Simulation summary

Calculations on a neutral N interstitial in NbWGeSi3 (space group P4mm) (24-atom cell, from the pure elements) with r2SCAN yield a formation energy of 2.77 eV. Calculations on the (100) surface of Ni5Ge (space group Cmmm) (3.5 Å film) with HSE06 (remark: doubtful: the cells may be in different spin or electronic states, so their differences needn't come from the stated change) yield a density of states within about 0.2 eV of the Fermi level of 0.242 states/eV per atom, a spin polarisation near the Fermi level of 27.18 % and a largest spin moment on one atom of 0.930 μB.